Calculated properties

1. La2PtSe (space group P6_3/mmc), (11-20) face, d_slab = 4.1 Å: HSE06 computed direct gap Eg,dir 0.368 eV
2. Hf2Zr2Zn2In5 (space group Pm): PBEsol polycrystalline shear wave velocity 2.509 km s⁻¹, θD from elastic constants 305.4 K
3. HfV3C4 (space group R-3m), (11-20) face, d_slab = 6.0 Å: MACE-MPA-0 (machine-learned potential) surface energy 2.36 J/m^2
4. BaPb2PdO4 (space group I4/mmm): PBEsol E_f -1.14 eV per atom
5. Ti2NbRu3 (space group P4/mmm), (110) face, d_slab = 8.7 Å: r2SCAN+SOC (remark: doubtful: it includes the strain energy of another functional's geometry) surface energy 2.51 J/m^2
6. In3Ga3Al2P8 (space group P222), B(Al), 1 of 4 replaced: r²SCAN lattice parameter along the a axis 5.562 Å, b 5.597 Å, c-axis lattice parameter 11.08 Å, average distance from the dopant site to its 4 nearest neighbors 2.073 Å, volume change per atom -3.177 %
7. CoAs2O6 (space group P-31m), (11-20) face, d_slab = 7.2 Å: PBEsol (remark: not the ground state) largest atomic spin magnetic moment 2.521 Bohr magnetons
8. HCdOF (space group Pmn2_1), (010) face, d_slab = 11.0 Å: vdW-DF3-opt2 EA 5.08 eV